According to rigid-ion Morse (force field), Sr2ZrSnO6 (Amm2, #38) (remark: doubtful) has a volume of 14.0 Å³/atom.
According to PET-OMat-S (machine-learned potential), Ag2InGaS4 (I-4, #82) (uniaxially strained by -2.4% along [001]) has a volume of 23.5 Å³/atom.
At the GGA-PBEsol level, MnFe (P4/mmm) (+2.4% uniaxial strain along [001]) (remark: doubtful) shows a volume of 10.2 Å³/atom.
At the r²SCAN level, In5AlAs6 (Cm, #8) (uniaxially strained by +1.5% along [100]) shows a volume of 27.7 Å³/atom.